{"formula": "Cu5Si", "sg": "R32", "xc": "DFT-LDA", "volume [Å³ per atom]": 11.1}
{"formula": "Si2Ge3C", "sg": "No. 44", "case": "pressurized to 10 GPa", "xc": "MS-B86bl", "remark": "doubtful: the cell isn't fully relaxed", "volume [Å³ per atom]": 16.5}
{"formula": "Hg3AsClI2", "sg": "Pm", "xc": "r2SCAN meta-GGA", "volume [Å³ per atom]": 33.6}
{"formula": "CaMgTi2O6", "sg": "No. 146", "xc": "PET-OMAD-S (machine-learned potential)", "volume [Å³ per atom]": 11.0}
{"formula": "dihafnium sulfide (Hf2S)", "sg": "No. 194", "case": "+2.4% uniaxial strain parallel to [11-20]", "xc": "SevenNet-l3i5 (machine-learned potential)", "volume [Å³ per atom]": 19.7}
{"formula": "Nd3SrN", "sg": "No. 221", "xc": "DFT (PBEsol)", "volume [Å³ per atom]": 26.3}
{"formula": "InAl2N3", "sg": "No. 156", "case": "pressurized to 4.5 GPa", "xc": "DFT (PBEsol)", "volume [Å³ per atom]": 11.8}
{"formula": "NiZnGa", "sg": "No. 74", "xc": "PET-OMat-S (machine-learned potential)", "volume [Å³ per atom]": 15.3}
{"formula": "Rb2Na2SeTe", "sg": "No. 99", "xc": "r²SCAN+D3(BJ)", "volume [Å³ per atom]": 33.3}
{"formula": "NbPt", "sg": "No. 51", "xc": "r2SCAN meta-GGA", "volume [Å³ per atom]": 16.2}
{"formula": "Zn2AlPN4", "sg": "I-4", "xc": "DFT (PBEsol)", "volume [Å³ per atom]": 10.3}
{"formula": "YAgSeS", "sg": "P3m1", "case": "2 + 2 superlattice", "xc": "DFT (PBEsol)", "volume [Å³ per atom]": 23.7}
{"formula": "In3GaN2As2", "sg": "No. 8", "case": "-1% (010) biaxial strain", "xc": "GAM", "volume [Å³ per atom]": 21.2}
{"formula": "BaMg", "sg": "No. 74", "xc": "DFT (PBEsol)", "volume [Å³ per atom]": 38.6}
{"formula": "tin(IV) sulfide (SnS2)", "sg": "No. 166", "xc": "optB88-vdW", "volume [Å³ per atom]": 23.5}
{"formula": "MgBiSe2Br", "sg": "No. 12", "xc": "DFT (PBEsol)", "volume [Å³ per atom]": 25.8}